DFT results

## In-Ga-Zn oxide (amorphous, 4:1:1 metal atomic ratio), In atom (neighbours O at 2.08, 2.12, 2.22, 2.27 and 2.32 Å; nearest metal In at 2.83 Å; 1.8 Å from the defect) with the most spin in its sphere at an O vacancy (charge +1; the missing O was bonded to 3 In; nearest metals In at 1.8 Å, In at 2.3 Å, In at 2.7 Å, In at 3.8 Å and In at 3.9 Å)
r²SCAN results
remark: a learned potential made the glass; it may ionize in a larger cell; this form is never the stable one in HSE06
s-projected atomic spin population (PAW sphere): 0.052 electrons
on-site p spin magnetisation within the PAW radius: 0.037 electrons
d-orbital spin population in the atom's PAW sphere: 0.006 electrons

## Al(CH₃)BrCl(ads) → AlBrCl(ads) + CH₃(ads) on Al₃Ti(110) with Al termination
harmonic transition-state theory on RPBE//rev-vdW-DF2 results
log10(k_f/s⁻¹) at 200 °C: 8.3
log10(k_f/s⁻¹) at 300 °C: 9.0
log10(k_f/s⁻¹) at 400 °C: 9.5
log10 of the backward rate constant in site⁻¹ s⁻¹ at 300 °C and unit coverages: 10.5
log10 of the reaction probability per incident gas molecule at 300 °C: -0.5

## thermal ALD of CoSi2 on Si-terminated CoSi2(111) from CoCp(CO)2, then Si2H6, doses: 10 Pa for 2 s then 100 Pa for 10 s, with 5 s purges
a mean-field microkinetic model on rev-vdW-DF2 (worse than guessing on published processes) results
remark: this model missed its lab check; growth from the precursor alone may be false; the model has no sink for the precursor's carbon, so any that stays limits growth; no growth of CoSi2, with solid C favoured; that may be false, as this functional puts deposition too far uphill; not yet steady
net per-cycle Co growth at 100 °C: 0.00 atoms/nm²
net per-cycle Si growth at 100 °C: 0.00 atoms/nm²

## the aqueous conversion of [Bi(H2O)8]³⁺ (square antiprismatic, singlet) to [Bi(H2O)7]³⁺ (capped trigonal prismatic, singlet), balanced by liquid water
LC-ωPBE-D3(BJ)/SMD//B3LYP-D4 with no outer waters results
remark: not checked against measurements
standard Gibbs energy difference (products − reactants) at 25 °C: 12.3 kJ/mol

## Si(111), with one H on each top Si atom, etch step (*Si)GeH2Cl → *SiH + GeHCl(g) (GeHCl leaving), 1.15 nm² cell
HSE06-D3(BJ)//r2SCAN+rVV10 with a CCSD(T) cluster correction results
remark: r2SCAN+rVV10 missed its lab check on barriers; a lower path may exist; the products lie above the transition state; the saddle covers only part of the step
E_a: 1.60 eV
overall E_a (max. rise from any state to a later one, incl. desorption): 1.67 eV

## alpha-quartz SiO₂ (P3₂21, no. 154), pair made of the O self-interstitial and C substituting for Si (Oᵢ–C_Si), charge 0, C1 symmetry, local vibrational mode: the 3rd highest of 5, mainly a stretch of O-O, in a phonon gap
r²SCAN results
remark: its lab check passed, but had no case like this
harmonic vibrational frequency: 965 1/cm
harmonic vibrational wavenumber after ¹²C → ¹³C isotopic substitution of the defect's C: 961 1/cm
harmonic vibrational frequency with ¹⁸O substituted for ¹⁶O at the defect O atom: 943 1/cm
ω_harm (¹⁶O → ¹⁸O at an O 1.45 Å from the defect O): 947 1/cm

## cubic diamond (C), Sb diffusing interstitially, path: the lowest for long-range travel, charge 0
HSE06 results
remark: a rival form or path lies close; the same calculation in r2SCAN missed its lab check
lowest principal value of the elastic dipole difference, saddle point minus orientation-averaged ground state (positive = expansive): -41.9 eV
middle eigenvalue of ΔP = P_saddle − ⟨P_ground state⟩, with ⟨ ⟩ the average over orientations (positive for lattice expansion): -2.4 eV
largest principal value of the saddle-point elastic dipole tensor relative to the orientationally averaged ground-state dipole tensor (positive for lattice expansion): 53.8 eV

## polar orthorhombic (Pca21) HfO2 with uncompensated vacancies on 3.12% of the O sites, (001) film at 0% biaxial strain, Hf32O62 cell, uniform polarization reversal with the polar and spacer layers swapping roles
HSE06 on r2SCAN+rVV10 geometries results
computed band gap (at the transition state): 2.33 eV

## AlSb (F-43m), interstitial Mo, with the pure elements as reservoirs
HSE06 results
remark: a lower state may be missing; a hybrid suits this metal reservoir poorly; not checked against measurements
formation energy for E_F in the middle of the band gap: 2.61 eV
q minimizing the formation energy E_f(q) at E_F = E_g/2 above the VBM: 0.00 e
formation energy in the +2 charge state with the Fermi level at the valence band maximum: 2.01 eV
formation energy in the +1 charge state with the Fermi level at the valence band maximum: 2.08 eV
formation energy in the 0 charge state with the Fermi level at the valence band maximum: 2.61 eV

## an isolated pair of neutral He and Os atoms, lowest electronic state found, the interaction energy over the bare nuclei's repulsion
scalar-relativistic r2SCAN results
remark: not checked against measurements; lacks spin-orbit coupling, which matters here
Coulomb screening function at an internuclear distance of 0.6 Å: 0.0387
Coulomb screening function at an internuclear distance of 0.7 Å: 0.0262
Coulomb screening function at an internuclear distance of 0.8 Å: 0.0178
Coulomb screening function at an internuclear distance of 0.9 Å: 0.0121
Coulomb screening function at an internuclear distance of 1 Å: 0.00804
Coulomb screening function at an internuclear distance of 1.1 Å: 0.00529

## gas-phase dissociation HiPr-fmd → CH3CHNCHNHCH(CH3)2 + CH3, parent molecule: N,N'-diisopropylformamidine
r2SCAN-D4//ωB97X-D3(BJ) results
remark: not checked against measurements
ΔE_diss(0 K): 2.82 eV

## InGaZnO4 (P2/m), Zn on Ga's site next to interstitial H, Ga and Zn ordered in rows, charge +1, spin 1/2, about C1 symmetry, nucleus: O with 1 Zn at 1.97 Å and 3 In at 2.17 to 2.19 Å, 2.88 Å from the atom with the most spin
DD-PBE0 on HSE06 geometries results
¹⁷O A_iso: -5.28 MHz
anisotropic ¹⁷O hyperfine coupling constant b (A∥ = a + 2b): -8.80 MHz
nuclear quadrupole coupling constant of ¹⁷O: -0.77 MHz
site spin magnetisation (Voronoi-cell integration): 0.048 electrons